DFT results

r2SCAN+rVV10 predicts that α-SnSe has a ⟨γ⟩_Wulff of 0.35 J/m², a Wulff area ratio A_{hkl}/A_total for the dominant form of 33 %, a flatness of the equilibrium crystal shape of 1.17, an elongation of the Wulff shape of 1.3, a Wulff crystal sphericity of 0.89 and an energy of formation for a particle 5 nanometres in size of -0.398 eV/atom. DFT (r2SCAN) gives NaV2O5 (C2/m, No. 12) a ⟨γ⟩_Wulff of 0.61 J/m², a Wulff area ratio A_{hkl}/A_total for the dominant form of 35 %, a flatness of the equilibrium crystal shape of 1.46, a Wulff crystal sphericity of 0.86 and an energy of formation for a particle 5 nanometres in size of -2.493 eV/atom. r2SCAN+rVV10 gives Cs2CuTaSe4 (Fddd, No. 70) a ⟨γ⟩_Wulff of 0.27 J/m², a Wulff area ratio A_{hkl}/A_total for the dominant form of 43 %, a flatness of the equilibrium crystal shape of 1.23, an elongation of the Wulff shape of 2.11, a Wulff crystal sphericity of 0.82 and an energy of formation for a particle 5 nanometres in size of -1.080 eV/atom. DFT (r2SCAN) gives Gd4Bi2O9 (I4/m, No. 87) a ⟨γ⟩_Wulff of 0.70 J/m², a Wulff area ratio A_{hkl}/A_total for the dominant form of 54 %, a flatness of the equilibrium crystal shape of 1, an elongation of the Wulff shape of 1.26, a Wulff crystal sphericity of 0.90 and an energy of formation for a particle 5 nanometres in size of -2.802 eV/atom. r2SCAN+rVV10 predicts that In2V3Cl8 (P63/mmc, No. 194) has a ⟨γ⟩_Wulff of 0.20 J/m², a Wulff area ratio A_{hkl}/A_total for the dominant form of 68 %, a flatness of the equilibrium crystal shape of 4, an elongation of the Wulff shape of 1 and an energy of formation for a particle 5 nanometres in size of -1.429 eV/atom. r2SCAN+rVV10 predicts that Th5Sn2As4N4 (R-3m, No. 166) has a ⟨γ⟩_Wulff of 0.58 J/m², a Wulff area ratio A_{hkl}/A_total for the dominant form of 56 %, a flatness of the equilibrium crystal shape of 2.65, an elongation of the Wulff shape of 1, a Wulff crystal sphericity of 0.73 and an energy of formation for a particle 5 nanometres in size of -1.382 eV/atom. DFT (r2SCAN) predicts that Sc4Ir3Hg3 (P4/mmm) has a ⟨γ⟩_Wulff of 0.94 J/m², a Wulff area ratio A_{hkl}/A_total for the dominant form of 49 %, a flatness of the equilibrium crystal shape of 2.26, an elongation of the Wulff shape of 1, a Wulff crystal sphericity of 0.83 and an energy of formation for a particle 5 nanometres in size of -0.609 eV/atom. DFT (r2SCAN) gives Zr16Co2As17 (P-3m1, No. 164) a ⟨γ⟩_Wulff of 0.61 J/m², a Wulff area ratio A_{hkl}/A_total for the dominant form of 68 %, a flatness of the equilibrium crystal shape of 3.82, an elongation of the Wulff shape of 1, a Wulff crystal sphericity of 0.66 and an energy of formation for a particle 5 nanometres in size of -1.044 eV/atom.